Calculated properties

## Fe2Si (iron silicide) [I4/mmm, no. 139], (001) surface plane, t_film = 8.8 Å
WC results
remark: doubtful: it includes the strain energy of another functional's geometry
surface energy: 3.04 J/m²